Simulation summary

Compound & Case & Theory & Remark & Result \\
\hline
interstitial H in amorphous In-Ge oxide (In:Ge = 5:1) & mean over sites & HISS + transition-state theory with r2SCAN prefactors & a learned potential made the glass; not checked against measurements; in r2SCAN it would probably ionise first at some sites & log10 of the lowest-barrier hop's rate per second (charge -1, H moves among the metals, at 100 °C) 1.8; log10 of the lowest-barrier hop's rate per second (charge -1, H moves among the metals, at 250 °C) 5.1; log10 of the lowest-barrier hop's rate per second (charge -1, H moves among the metals, at 400 °C) 6.9 \\
H2 as a molecular interstitial in an amorphous InGaZnO4 matrix & averaged over sites neighbouring voids & r2SCAN + transition-state theory & a learned potential made the glass; not checked against measurements & log10 of the lowest-barrier hop's rate per second (charge 0, H2 moves to another place, at 100 °C) 1.3; log10 of the lowest-barrier hop's rate per second (charge 0, H2 moves to another place, at 250 °C) 4.6; log10 of the lowest-barrier hop's rate per second (charge 0, H2 moves to another place, at 400 °C) 6.3 \\